DFT results

We ran PBEsol on HSE06 geometries on Be on Ga's site next to Fe on Ga's site in wurtzite GaN (P63mc) (charge 0, spin 3, about C1 symmetry, nucleus: Ga with 4 N at 1.93 to 1.95 Å, 3.16 Å from the atom with the most spin) (remark: a state with opposed spins is lower; not HSE06's ground state; not a gapped ground state in this method; the isotropic part lacks core polarization) and found that its isotropic hf interaction constant a of ⁶⁹Ga is -4.66 MHz and its b(⁶⁹Ga) (axial hf term, A∥ = a + 2b) is 0.84 MHz.

We ran HSE06 on zinc incorporated on the gallium sublattice adjacent to germanium incorporated on the gallium sublattice in monoclinic gallium(III) oxide (charge +1, spin 1/2, on the Ga site with 4 O at a mean 1.84 Å and the Ga site with 4 O at a mean 1.84 Å, about C1 symmetry, nucleus: Ga with 4 O at 1.83 to 1.87 Å, 3.27 Å from the atom with the most spin) (remark: the isotropic part lacks core polarization) and found that its isotropic hf interaction constant a of ⁶⁹Ga is -27.7 MHz and its b(⁶⁹Ga) (axial hf term, A∥ = a + 2b) is 0.49 MHz.